Simulation summary

According to HSE06 ΔSCF, a Si atom (bonded to 1 H at 1.46 Å and 3 O at 1.60 to 1.63 Å; 4.3 Å into the amorphous SiO2 from the interface) in a stack of SiO2 on Si(110) (remark: atoms' shifts narrowly missed their lab check; one small model of the interface; the frozen core made Si's shifts 12% too large in test molecules; includes this model's interface dipole) has a ΔBE(Si 2p) vs. the mean in the Si interior of 3.10 eV.